First-principles data

B2GP-PLYP-D3(BJ)//ωB97X-D3(BJ) gives the gas-phase ion-pair formation e⁻ + CrOF4 → CrF4⁻ + O⁺ + e⁻ (remark: not checked against measurements) an Eth (thermochemical, 0 K) of 13.57 eV.

B2GP-PLYP-D3(BJ)//ωB97X-D3(BJ) predicts that the gas-phase ion-pair formation e⁻ + InH(NEt2) → In(NEt2)⁺ + H⁻ + e⁻ (remark: not checked against measurements) has an Eth (thermochemical, 0 K) of 7.13 eV.

B2GP-PLYP-D3(BJ)//ωB97X-D3(BJ) predicts that the gas-phase dissociative electron attachment e⁻ + MgCl(OSiMe3) → Mg(OSiMe3)⁻ + Cl (remark: not checked against measurements) has an Eth (thermochemical, 0 K) of 3.38 eV.

CCSD(T)//ωB97X-D3(BJ) predicts that dissociative electron attachment to gas-phase Co(C2H4) giving Co⁻ + C2H4 (remark: not checked against measurements; a ground state's spin is unsure) has an Eth (thermochemical, 0 K) of -0.07 eV.

PBE0-D3(BJ)//ωB97X-D3(BJ) predicts that e + SeO(OH)2 → OH + SeO(OH)+ + 2e (dissociative ionization, gas phase) (remark: not checked against measurements) has an Eth (thermochemical, 0 K) of 11.89 eV.

ωB97M-V//ωB97X-D3(BJ) gives the gas-phase ion-pair formation e⁻ + BMe(NH2)2 → B(NH2)2⁺ + CH3⁻ + e⁻ (remark: not checked against measurements) an Eth (thermochemical, 0 K) of 10.15 eV.

PBE0-D3(BJ)//ωB97X-D3(BJ) predicts that the gas-phase dissociative electron attachment e⁻ + TaCl4(SMe) → TaCl4⁻ + SMe (remark: not checked against measurements; a ground state's spin is unsure) has an Eth (thermochemical, 0 K) of 0.95 eV.

ωB97M-V//ωB97X-D3(BJ) predicts that the gas-phase dissociative ionization e⁻ + CuI2 → CuI⁺ + I + 2 e⁻ (remark: not checked against measurements; the double hybrid and the other functionals disagree; includes a large, rough spin-orbit shift) has an Eth (thermochemical, 0 K) of 10.23 eV.

PBE0-D3(BJ)//ωB97X-D3(BJ) predicts that the gas-phase dissociative ionization e⁻ + SiH2FCl → SiH2F + Cl⁺ + 2 e⁻ (remark: not checked against measurements) has an Eth (thermochemical, 0 K) of 17.76 eV.

PBE0-D3(BJ)//ωB97X-D3(BJ) predicts that the gas-phase dissociative ionization e⁻ + InMe2(SiH3) → InMe(SiH3) + CH3⁺ + 2 e⁻ (remark: not checked against measurements) has an Eth (thermochemical, 0 K) of 12.56 eV.

PBE0-D3(BJ)//ωB97X-D3(BJ) predicts that the gas-phase dissociative ionization e⁻ + Nb(SH) → Nb + SH⁺ + 2 e⁻ (remark: not checked against measurements) has an Eth (thermochemical, 0 K) of 13.90 eV.

ωB97M-V//ωB97X-D3(BJ) gives the GeClI2 + Cl⁺ + 2e⁻ channel in the electron ionization of gas-phase GeCl2I2 (remark: not checked against measurements) an Eth (thermochemical, 0 K) of 16.56 eV.

CCSD(T)//ωB97X-D3(BJ) predicts that the gas-phase electron-impact dissociative ionization e + WF2(OH) → WF(OH)⁺ + F + 2e (remark: not checked against measurements; a ground state's spin is unsure) has an Eth (thermochemical, 0 K) of 12.92 eV.

CCSD(T)//ωB97X-D3(BJ) predicts that the gas-phase electron-impact dissociative ionization e + TeO2 → TeO⁺ + O + 2e (remark: not checked against measurements) has an Eth (thermochemical, 0 K) of 13.06 eV.

r2SCAN-D4//ωB97X-D3(BJ) gives e + Si(NH2)3 → NH2 + Si(NH2)2+ + 2e (dissociative ionization, gas phase) (remark: not checked against measurements) an Eth (thermochemical, 0 K) of 10.48 eV.

r2SCAN-D4//ωB97X-D3(BJ) predicts that the gas-phase dissociative electron attachment e⁻ + In(O2CH)2 → In(O2CH)⁻ + O2CH (remark: not checked against measurements) has an Eth (thermochemical, 0 K) of 1.71 eV.